Simulation summary

1. amorphous In-Zn-O with In:Zn = 1:2, O atom (bonded to 1 In and 2 Zn; 3.03 Å from the defect) at interstitial H (charge -1; as a hydroxyl; nearest metals Zn at 2.5 Å, Zn at 2.6 Å, Zn at 2.6 Å, In at 2.7 Å and In at 2.7 Å): r2SCAN (remark: not checked against measurements; a learned potential made the glass; it may ionize in a larger cell; metals trap two of the electrons, and in HSE06 such forms are almost never as stable as charge +1; includes a lasting rearrangement of the glass; without the cell's charged background, about 0.2 eV higher per unit of positive charge; with the core hole its sign may differ) initial-state O 1s binding-energy shift (relative to its element's mean in the defect-free film) -0.26 eV, initial-state O 1s binding-energy shift (relative to the same atom without the defect) -0.03 eV
2. amorphous mixed oxide of indium, gallium and zinc in the atomic proportions 2:3:1, O atom (bonded to 1 In and 2 Ga; 3.78 Å from the defect) at an O vacancy holding one H (charge +1; as H on metal; the missing O was bonded to 2 In and 2 Ga; nearest metals Ga at 1.9 Å, Ga at 2.4 Å, In at 2.4 Å, In at 2.8 Å and In at 3.4 Å): r2SCAN (remark: not checked against measurements; a learned potential made the glass; without the cell's charged background, about 0.2 eV higher per unit of positive charge; with the core hole its sign may differ) initial-state O 1s binding-energy shift (relative to its element's mean in the defect-free film) -0.71 eV, initial-state O 1s binding-energy shift (relative to the same atom without the defect) -0.08 eV